Computed values

[HSE] C34H18O2 [C2]: calculated energy band gap = 2.5 eV
[r²SCAN] SrZrO3 [C2/m]: hull distance = 109 meV atom⁻¹, crystal binding energy relative to isolated atoms = 6.69 eV per atom, density ρ = 4.91 g cm⁻³; vs measured: SrZrO3 (Pnma): density 5.48 g/cm³
[r²SCAN] ordered W₀.₂₅Mo₀.₇₅B [Amm2]: 5d orbital population per W atom (occupied states) = 4.9, DOS-weighted average of E − E_F over occupied W 5d states = -4.14 eV, 4d orbital population per Mo atom (occupied states) = 5.2, DOS-weighted average of E − E_F over occupied Mo 4d states = -3.85 eV, 2p orbital population per B atom (occupied states) = 2.5, DOS-weighted average of E − E_F over occupied B 2p states = -5.65 eV
[r²SCAN+rVV10] C₁₉H₁₈OS [P-1]: 3p orbital population per S atom (occupied states) = 3.9, S 3p-band center vs. VBM (occupied states) = -3.47 eV
[r²SCAN] Mg-Pt-Ag compound Mg₃PtAg₂ [P-3m1]: elastic constant C11 = 155 GPa, elastic constant C12 = 64.2 GPa, elastic constant C13 = 47.6 GPa, elastic constant C33 = 166 GPa, elastic constant C44 = 29.7 GPa, elastic constant C14 = -21.5 GPa
[r²SCAN+rVV10] barium hafnium sulfide (Ba₃Hf₂S₇) [Cmmm]: in-plane m_e* = 0.19 m₀, m*_DOS (electrons) = 0.69 m₀, effective density of states for electrons at room temperature = 1.4e+19 cm^-3, energy of the next conduction band above the lowest one = 0.06 eV, hole effective mass = 1.7 m₀, in-plane hole mass = 1.8 m₀
[r²SCAN] BaOs₄Sb₁₂ skutterudite: NN Os–Sb separation = 2.65 Å, NN Ba–Sb separation = 3.56 Å
[r²SCAN] Ag₄Sb₃S₈ [R-3m]: unscreened free-carrier plasma energy ħω_p = 2.50 eV, minimum principal-axis bare plasma energy ħω_p,min = 2.30 eV, lowest plasmon energy ħω_pl = 1.05 eV, width of the transparent region above the plasmon frequency = 0.00 eV, absorptance averaged over the solar spectrum in the opaque limit = 67 %, visible light transmittance of a 10 nm film = 54 %
[r²SCAN] Ho-Ni-Sn compound Ho₆Ni₂Sn [Immm]: elastic constant C44 = 26.7 GPa, elastic constant C55 = 26.3 GPa, elastic constant C66 = 27.8 GPa
[r²SCAN+rVV10] C₂₁H₁₅BrO [Cc]: average C Bader charge = 0.01 e, average H Bader charge = 0.07 e, average O Bader charge = -1.19 e, average Br Bader charge = -0.09 e
[r²SCAN] ZrNbFe4 [P-3m1]: d_NN(Fe–Fe) = 2.46 Å, NN Nb–Fe separation = 2.80 Å, NN Zr–Fe separation = 2.91 Å
[r²SCAN+rVV10] CaLaAsTe [R3m]: Pugh ratio (K/G) = 1.60, longitudinal sound velocity = 4.34 km/s, shear sound velocity = 2.53 km/s, mean sound speed = 2.81 km/s, characteristic Debye temperature Θ = 267 K, theoretical minimum κ_L = 0.53 W m⁻¹ K⁻¹